Computed values

monoclinic ordered Mg₀.₇₅Zn₀.₂₅O [C2/m, no. 12], nitrogen replacing oxygen (NO) (next to 5 Mg and 1 Zn), N doping level: 6.25%
functional: PBE
net spin moment of the cell: 1 μB
largest spin moment on one atom: 0.380 μB

A15 niobium-germanium
functional: PBEsol
remark: doubtful
density of states within about 0.4 eV of the Fermi level: 1.038 states/eV per atom

tetragonal FeCuCo₂Mn₂Ni₂ [P4mm, no. 99]
functional: r2SCAN
volume: 11.6 Å³/atom

monoclinic NaAgH₂F₄ (010) surface [C2/m, no. 12], 8.8 Å thick
functional: HSEsol
electron affinity: 2.55 eV

tetragonal Co₃Ni [P4/mmm, no. 123]
functional: MACE-MPA-0 (machine-learned potential)
volume: 10.9 Å³/atom

monoclinic HfWO₅ [Pm, no. 6]
functional: PBEsol
volume: 13.6 Å³/atom

cubic HfAl₂ [Fd-3m, no. 227]
functional: LDA+SOC
density of states within about 0.4 eV of the Fermi level: 0.377 states/eV per atom

GeSi2N4 [Imma]
functional: GFN1-xTB (tight binding)
theoretical band gap: 1.29 eV

monoclinic Au₂P₃TeI₂ [Pm, no. 6]
functional: PET-OMat-S (machine-learned potential)
remark: doubtful: the cell and its end members may not have kept one structure
energy of mixing from AuTe2I and AuP2I in the Pmma structure: 24.30 meV/atom

monoclinic ordered Sn₀.₂₅Si₀.₂₅Ge₀.₅ [Pm, no. 6], carbon replacing germanium (CGe) (site 2 of 6), 1 out of 12
functional: LDA
density of states within about 0.4 eV of the Fermi level: 0.066 states/eV per atom

Mn6MgInC2 [Fm-3m]
functional: PET-OMat-S (machine-learned potential)
volume: 11.9 Å³/atom

orthorhombic NbWMo₂ (010) surface [Cmm2, no. 35], 9.1 Å thick
functional: r²SCAN+rVV10
surface energy: 3.30 J/m2

tetragonal ordered Zr₀.₅Ti₀.₅O₂ (100) surface [I-4m2, no. 119], 7.8 Å thick
functional: PBEsol
ionization energy: 6.85 eV

C54-titanium disilicide, antimony replacing silicon (SbSi), biaxial ε∥ = +2.4% on (001), 4.17% Sb
functional: PBE
density of states within about 0.4 eV of the Fermi level: 0.352 states/eV per atom

monoclinic SnSSe [P2₁/m, no. 11], 2D sheet, 3-layer
functional: PBE+D3(BJ)
mean distance to the nearest neighbour: 2.631 Å
height between the outermost atoms: 15.16 Å
mean spacing of the layers: 5.965 Å

Ni2CuSn [Ama2]
functional: PBEsol
energy of formation: -0.16 eV/atom

trigonal Ga₃AlN₃As [P3m1, no. 156], oxygen replacing nitrogen (ON) (site 3 of 3), 1 out of 12
functional: LDA
remark: doubtful: it includes the strain energy of another functional's geometry
substitution energy: -0.83 eV

hexagonal HfTaN₂ (11-20) surface [P-6m2, no. 187], 7.6 Å thick
functional: PBE
work function: 4.10 eV

tetragonal Fe₃C₂ (110) surface [I4/mmm, no. 139], 8.0 Å thick
functional: PBE
work function: 4.87 eV

trigonal ThHf₂O₆ [P-31m, no. 162], neutral oxygen vacancy (VO), 27-atom cell, chemical potentials of the pure elements
functional: PBEsol
defect formation energy: 6.83 eV

orthorhombic FeTeS [Pmn2₁, no. 31]
functional: MACE-MPA-0 (machine-learned potential)
remark: doubtful: it relaxed to a cell whose proportions differ from the given one's by over 8%
volume: 17.2 Å³/atom

Ga3PAsSb [P3m1], neutral As vacancy, 24-atom cell, from the pure elements
functional: PBEsol
defect formation energy: 2.44 eV

tetragonal gallium antimonide (100) surface [I-4m2, no. 119], 13.9 Å thick
functional: PBE
surface energy: 0.33 J/m2

trigonal Se [P3121], Br substituting for Se, 1 in 27
functional: MACE-MPA-0+D3(BJ) (machine-learned potential)
substitution energy: -0.20 eV